First-principles data

the sublimation 1/2 Mg2(C9H21Si2)4(s) → MgC18H42Si4(g) (C9H21Si2 has SMILES C[Si](C)(C)C=C[CH-][Si](C)(C)C) (molecular crystal, space group P21, 2 formula units per primitive cell) was studied in r2SCAN+rVV10//rev-vdW-DF2 (remark: the same calculation in rev-vdW-DF2 missed its lab check on differences between like compounds), where its static-lattice sublimation energy equals 154.7 kJ mol⁻¹ and its enthalpy of sublimation at 298 K, estimated as the static sublimation energy minus 2RT equals 149.8 kJ mol⁻¹.